Computed values

Q: What does PBEsol give for P substituting for S (5-fold site) in RhCo8S8 (space group I4/mmm) (1 in 16)?
A: The electronic density of states near the Fermi level (within about 0.4 eV) is 0.483 states/eV per atom.

Q: What does AM05 give for Se substituting for P in LaCo2SiP (space group I4mm) (1 in 5)?
A: The electronic density of states near the Fermi level (within about 0.4 eV) is 0.738 states/eV per atom, the spin polarisation near the Fermi level is 5.70 %, the total magnetic moment per cell is 5.773 μ_B and the maximum spin magnetic moment on a single atom is 0.628 μ_B.

Q: What does r2SCAN give for Sr14CaMg (space group P4/mmm)?
A: The electronic density of states near the Fermi level (within about 0.4 eV) is 1.196 states/eV per atom.

Task: estimate the r2SCAN result for titanium zirconium molybdenum sulfide (Ti2ZrMoS8) (space group C2/m, No. 12).
Answer: electronic density of states near the Fermi level (within about 0.4 eV) 0.291 states/eV per atom, spin polarisation near the Fermi level 72.62 % and maximum spin magnetic moment on a single atom 1.325 μ_B

Q: What does HSE06 give for Pd substituting for Pt in MgTiIrPt (space group I-4m2) (1 in 8)?
A: The electronic density of states near the Fermi level (within about 0.4 eV) is 0.228 states/eV per atom.

Task: estimate the HSE06 result for arsenic-site silicon (site 1 of 2) in Ca8As5Se (space group I-4, No. 82) (1 out of 10).
Answer: electronic density of states near the Fermi level (within about 0.4 eV) 0.296 states/eV per atom

Q: What does LDA give for tantalum-site sodium (site 2 of 2) in 4Hb-TaSe2 (dopant: Na, 25%)?
A: The electronic density of states near the Fermi level (within about 0.4 eV) is 0.561 states/eV per atom.

Q: What does r2SCAN give for rhodium-site palladium in HfRhNi2 intermetallic (space group P4/mmm, No. 123) (1 out of 8)?
A: The electronic density of states near the Fermi level (within about 0.4 eV) is 0.541 states/eV per atom, the spin polarisation near the Fermi level is -45.33 %, the total magnetic moment per cell is 4.347 μ_B and the maximum spin magnetic moment on a single atom is 0.295 μ_B.

Q: What does r2SCAN give for BaCu2InSe2S2 (space group Fmm2)?
A: The electronic density of states near the Fermi level (within about 0.4 eV) is 0.336 states/eV per atom and the energy of mixing ΔE_mix (reference states: BaCu2InS4 and BaCu2InSe4, both in space group I-42m) is 11.78 meV atom⁻¹.

Q: What does vdW-DF-cx give for phosphorus-site carbon in Ni2PO5 (space group Fddd, No. 70) (1 out of 4)?
A: The electronic density of states near the Fermi level (within about 0.4 eV) is 0.437 states/eV per atom, the total magnetic moment per cell is 0.003 μ_B and the maximum spin magnetic moment on a single atom is 1.099 μ_B.

Task: estimate the r2SCAN result for Ca8Mg2In intermetallic (space group Imm2, No. 44).
Answer: electronic density of states near the Fermi level (within about 0.4 eV) 0.825 states/eV per atom

Task: estimate the r²SCAN+SOC result for a neutral lanthanum-site vacancy in LaPt3Al2 intermetallic (space group P6/mmm, No. 191) (36 atoms per supercell).
Answer: electronic density of states near the Fermi level (within about 0.4 eV) 0.356 states/eV per atom